Calculated properties

Compound  Space group  Functional  Remark  Result
chalcopyrite magnesium germanium arsenide  -  HSE06+D3  -  computed Eg (direct) 1.78 eV; bandgap calculated with spin–orbit coupling (SOC) 1.72 eV; mass density 4.33 g/cm3; energy above the convex hull of competing phases 33 meV/atom
Dy-Th compound DyTh2  P-3m1  r2SCAN+D4  4f levels left out  computed Eg 0.00 eV